Simulation summary

Formula  Space group  Theory  Result
LaCoSi2  Cmcm  r2SCAN meta-GGA  enthalpy of formation -0.7 eV per atom
BaSiB2O6  P21/c  G0W0 with spin-orbit coupling  calculated band gap 8.4 eV
Cd3GaSb3  Cm  r2SCAN+rVV10  V/N 30 Å³/atom
Fe2H  Pnnm  DFT (PBE)  net magnetic moment μ 0.0 Bohr magnetons per atom